First-principles data

| Formula | Case | Method | Remark | Result |
|---|---|---|---|---|
| gaseous Hf(MeCp)2(OMe) | name: methoxobis(methylcyclopentadienyl)hafnium | G0W0@ωB97X-D3(BJ)//ωB97X-D3(BJ) | not checked against measurements | binding energy of the occupied level numbered 13 from the HOMO, degenerate sets counted once 14.3 eV; binding energy of the occupied level numbered 14 from the HOMO, degenerate sets counted once 14.5 eV; binding energy of the occupied level numbered 15 from the HOMO, degenerate sets counted once 14.9 eV; binding energy of the occupied level numbered 16 from the HOMO, degenerate sets counted once 14.9 eV; binding energy of the occupied level numbered 17 from the HOMO, degenerate sets counted once 16.5 eV; binding energy of the occupied level numbered 18 from the HOMO, degenerate sets counted once 17.5 eV |
| gaseous V(NMe2)2 | name: bis(dimethylamido)vanadium | G0W0@ωB97X-D3(BJ)//ωB97X-D3(BJ) | not checked against measurements | binding energy of the occupied level numbered 13 from the HOMO, degenerate sets counted once 14.8 eV; binding energy of the occupied level numbered 14 from the HOMO, degenerate sets counted once 15.2 eV; binding energy of the occupied level numbered 15 from the HOMO, degenerate sets counted once 15.4 eV; binding energy of the occupied level numbered 16 from the HOMO, degenerate sets counted once 15.7 eV; binding energy of the occupied level numbered 17 from the HOMO, degenerate sets counted once 19.6 eV; binding energy of the occupied level numbered 18 from the HOMO, degenerate sets counted once 22.7 eV |
| gaseous SnF(NH2)2 | name: diamidofluorotin | G0W0@ωB97X-D3(BJ)//ωB97X-D3(BJ) | not checked against measurements | binding energy of the occupied level numbered 13 from the HOMO, degenerate sets counted once 16.9 eV; binding energy of the occupied level numbered 14 from the HOMO, degenerate sets counted once 26.3 eV; binding energy of the occupied level numbered 15 from the HOMO, degenerate sets counted once 26.8 eV; binding energy of the occupied level numbered 16 from the HOMO, degenerate sets counted once 34.5 eV |
| gaseous GeHBr2 | name: dibromogermyl radical | G0W0@ωB97X-D3(BJ)//ωB97X-D3(BJ) | not checked against measurements | binding energy of the occupied level numbered 13 from the HOMO, degenerate sets counted once 24.7 eV |
| gaseous BCl(OMe) | name: chloro(methoxo)boron | G0W0@ωB97X-D3(BJ)//ωB97X-D3(BJ) | not checked against measurements | binding energy of the occupied level numbered 13 from the HOMO, degenerate sets counted once 23.7 eV; binding energy of the occupied level numbered 14 from the HOMO, degenerate sets counted once 25.7 eV; binding energy of the occupied level numbered 15 from the HOMO, degenerate sets counted once 32.7 eV |
| gaseous B(allyl)Cl2 | name: (allyl)dichloroborane | G0W0@ωB97X-D3(BJ)//ωB97X-D3(BJ) | - | binding energy of the occupied level numbered 13 from the HOMO, degenerate sets counted once 19.1 eV |